Calculated properties

Crystal, Symmetry, System, Method, Result
ReCoY2CSi2, "Cm, No. 8", -, LDA, electronic density of states near the Fermi level (within about 0.2 eV) 0.418 states/eV per atom
Al5Ni4Ru, "P4/mmm, No. 123", "+1.5% strain along the [001] axis, no transverse cell relaxation", LDA, electronic density of states near the Fermi level (within about 0.2 eV) 0.437 states/eV per atom
MoLi2Ag2O4, "C2/m, No. 12", at the lattice parameters of Na2Li2MoO4, HSE06, electronic density of states near the Fermi level (within about 0.2 eV) 0.084 states/eV per atom; near-E_F spin polarization 13.89 %; maximum atom-resolved spin moment 0.594 μ_B
Co5Ni3Pt2, Amm2, +6.75% shear strain between [010] and [001], HSEsol, electronic density of states near the Fermi level (within about 0.2 eV) 0.292 states/eV per atom; near-E_F spin polarization -29.19 %; maximum atom-resolved spin moment 2.243 μ_B